Calculated properties

| Compound | Space group | Case | Method | Volume [Å³/atom] |
|---|---|---|---|---|
| CaMnRhP2 | I-4m2 | -0.5% uniaxial strain along [100] | r2SCAN | 15.4 |